HSE06-D3(BJ)//r²SCAN+rVV10 predicts that the reaction Al* + 3 F* + Htfac(g) → AlF2(tfac)(g) + HF(g) (tfac = trifluoroacetylacetonate) at the added Al atom (originally bonded to 5 F) on α-AlF3(01-12) with one added AlF3 unit (1.92 nm² cell) (remark: r2SCAN+rVV10 missed its lab check on which materials etch) has an overall ΔE per removed atom of 2.16 eV. HSE06-D3(BJ)//r²SCAN+rVV10 predicts that the reaction Sn* + 4 F* + 3 C2H6(g) → Sn vacancy + SnF(C2H5)3(g) + 3 HF(g) at a top Sn atom (originally bonded to 6 F) on SnF4(001) slab (periodic surface cell, 1.65 nm² in area) (remark: r2SCAN+rVV10 missed its lab check on which materials etch) has an overall ΔE per removed atom of 5.84 eV. HSE06-D3(BJ)//r²SCAN+rVV10 gives the etch reaction CuCl(s) + iPrOH(g) → Cu(OiPr)(g) + HCl(g) of bulk crystalline CuCl (F-43m) (remark: only r2SCAN+rVV10 has a lab check's verdict) an overall ΔE per removed atom of 3.99 eV. HSE06-D3(BJ)//r²SCAN+rVV10 gives the reaction Co* + 2 F* + 2 Hhfac(g) → Co vacancy + Co(hfac)2(g) + 2 HF(g) at a top Co atom (originally bonded to 5 F) on CoF2(110) slab (periodic surface cell, 1.25 nm² in area) (remark: r2SCAN+rVV10 missed its lab check on which materials etch; another spin state is close in energy) an overall ΔE per removed atom of 2.39 eV. r²SCAN+rVV10 predicts that the etch reaction CoO(s) + 2 HCl(g) + NH3(g) → CoCl2(NH3)(g) + H2O(g) of bulk crystalline CoO (Fm-3m) has an overall ΔE per removed atom of -0.48 eV. rev-vdW-DF2//r²SCAN+rVV10 gives the etch reaction InF3(s) + 2 Htfac(g) → InF(tfac)2(g) + 2 HF(g) (tfac = trifluoroacetylacetonate) of bulk crystalline InF3 (R-3c) (remark: only r2SCAN+rVV10 has a lab check's verdict) an overall ΔE per removed atom of 1.93 eV. r²SCAN+rVV10 gives the etch reaction PbF2(s) + HBr(g) → PbFBr(g) + HF(g) of bulk crystalline PbF2 (Fm-3m) an overall ΔE per removed atom of 2.00 eV. RPBE//r²SCAN+rVV10 gives the etch reaction CuBr(s) + HCl(g) → CuCl(g) + HBr(g) of bulk crystalline CuBr (F-43m) (remark: only r2SCAN+rVV10 has a lab check's verdict) an overall ΔE per removed atom of 1.59 eV.